DFT results

Y+Nb co-substituted HfO2 with the tetragonal P42/nmc structure (cation-site fractions: 6.25% Y, 6.25% Nb) (on a (001) polar-phase template at -2% epitaxial strain, in its own energetically favored orientation, one Hf28Y2Nb2O64 quasirandom configuration) was studied in r2SCAN+rVV10 (remark: the tetragonal cell is distorted, and is tetragonal only on average), where its mean bond length of O equals 2.111 Å.